[r2SCAN] an extra Ni atom in amorphous Hf2Si2O5N2, charge +1, Fermi level at mid-gap, mean over cells' lowest sites (remark: not checked against measurements; a learned potential made the glass): solution energy relative to bulk Ni = 1.24 eV, E_sol (ref. free Ni atom) = -3.35 eV
[DD-PBE0 on r²SCAN geometries] an extra Ni atom in densified amorphous SiO2, charge 0, mean over cells' lowest sites (remark: not checked against measurements; the glass is a bond-switching model; this method may prefer other sites): E_sol (ref. free Ni atom) = -0.49 eV
[r2SCAN] AlNTi2 (space group P63/mmc), C trapped at a vacancy of N, C–Ti coordination number 6, E_f(V_N) included, reference states: diamond and elemental N (remark: not checked against measurements): solution energy E_sol excluding zero-point energy = 1.73 eV
[RPBE on r²SCAN geometries] AuAl2 (space group Fm-3m), Ir on Au's site, rich limits set by the pure elements or spontaneous vacancies, ignoring other compounds (remark: not checked against measurements): solution energy of Ir under Au-rich conditions, relative to bulk Ir = -1.21 eV, solution energy of Ir under Al-rich conditions, relative to bulk Ir = -2.47 eV
[PBEsol on r²SCAN geometries] Al3Ru2 (space group I4/mmm), molybdenum dopant on an aluminum site, most stable of the symmetry-inequivalent sites (remark: not checked against measurements): dissolution energy of Mo with elemental bulk Mo and Al as reference states = 1.17 eV